First-principles data

bare Cu(111), Cl atom (bonded to Si) of intact adsorbed SiH3Cl, coverage 1.14 per nm² by PBEsol ΔSCF on r2SCAN+rVV10 geometries (remark: its lab check passed, but had no case like this; at best metastable, as a reacted form is lower) → core-level Cl 2p3/2 binding energy (from the Fermi level, calibrated to one measured line) 199.10 eV
silicon vacancy defect on the (011)-oriented surface of MnP-type RhSi terminated by Si atoms, most stable termination, unreconstructed by r2SCAN (remark: not checked against measurements) → Vineyard attempt frequency (across [100]) 9.4 THz, magnitude of the saddle's imaginary frequency (across [100]) 1.7 THz
bare Si(100), with buckled dimers (p(2×2)), S atom (in FS; bonded to F, and to Si of the surface) of reacted SF4 (split into FS (on Si) and 3 × F (on Si)), coverage 0.85 per nm² by r2SCAN ΔSCF on r2SCAN+rVV10 geometries (remark: its lab check passed, but had no case like this; other products may be lower; less sure, as electrons probably drifted into a level that the hole pulls down) → core-level S 2p3/2 binding energy (from the vacuum level of the adsorbate-free surface, calibrated to one measured line) 168.11 eV
non-crystalline InGaZnO<sub>4</sub> formed by cooling at 3 kelvin per picosecond, Ga atom (bonded to 4 O; 3.71 Å from the defect) at interstitial H (charge -1; as H on metal; nearest metals Ga at 1.7 Å, Zn at 1.8 Å, Ga at 2.5 Å, In at 2.9 Å and In at 3.2 Å) by HSE06 on r2SCAN geometries (remark: such values missed their lab check; a learned potential made the glass; usually not the lowest form at this charge; the sign means little, as η is near 1) → quadrupole coupling C_Q of ⁷¹Ga 13.7 MHz
bare Ru(0001), reaction HCOOH → CHO2* + H* (by C-H scission), 1.01 nm² cell by rev-vdW-DF2//r2SCAN+rVV10 (remark: not checked against measurements) → reaction energy (from the separated reactants to the adsorbed products, with the surface annealed) -1.44 eV
rutile TiO2 with 2 Al for Ti and 1 O vacancy in 8 formula units, lowest arrangement found, (110) film clamped to the lattice of SnO2, space group P1 by LDA (remark: not checked against measurements) → strain energy relative to the stress-free cell 314.3 meV per formula unit, mean in-plane stress (positive if tensile) 15.7 GPa, strain imposed on the film's plane through the basal lattice constant (positive if tensile) 4.90 %, strain imposed on the film's plane through lattice constant c (positive if tensile) 9.05 %
H<sub>2</sub>O* + Br* -> HBr* + OH* step on the Si-terminated Mo<sub>3</sub>Si(110) slab by r2SCAN+rVV10//rev-vdW-DF2 (remark: not checked against measurements) → reaction energy (each species adsorbed separately) 0.75 eV
amorphous indium gallium zinc oxide with an atomic ratio of In:Ga:Zn = 5:1:6, O atom (neighbours Zn at 1.88 Å (which has 4 O), Zn at 1.92 Å (4 O), In at 2.11 Å (6 O); 3.79 Å from the defect) at an O vacancy holding one H (charge -1; as H on metal; the missing O was bonded to 2 In and 2 Zn; nearest metals Zn at 1.9 Å, In at 2.1 Å, In at 2.1 Å, Zn at 2.5 Å and In at 3.2 Å) by r2SCAN (remark: not checked against measurements; a learned potential made the glass; it may ionize in a larger cell; metals trap two of the electrons, and in HSE06 such forms are almost never as stable as charge +1; without the cell's charged background, about 0.2 eV higher per unit of positive charge; with the core hole its sign may differ) → initial-state O 1s binding-energy shift (relative to its element's mean in the defect-free film) -0.36 eV, initial-state O 1s binding-energy shift (relative to the same atom without the defect) -1.02 eV